Computed values

orthorhombic Rh₄Pb₅ [Fmmm, #69], relaxed using the r2SCAN functional, a the shortest axis and c the longest
functional: r²SCAN + SOC + Boltzmann transport with a constant mean free path
remark: the same calculation in r2SCAN missed its lab check; a component's sign depends on the scattering that is assumed
ordinary weak-field Hall coefficient at 295 K (negative if electron-like) (field along a): 8.08 ×10⁻¹⁰ m³/C
ordinary weak-field Hall coefficient at 295 K (negative if electron-like) (field along b): 1.04 ×10⁻¹⁰ m³/C
ordinary weak-field Hall coefficient at 295 K (negative if electron-like) (field along c): 5.33 ×10⁻¹⁰ m³/C
ordinary weak-field Hall coefficient at 295 K (negative if electron-like) (averaged over directions): 4.82 ×10⁻¹⁰ m³/C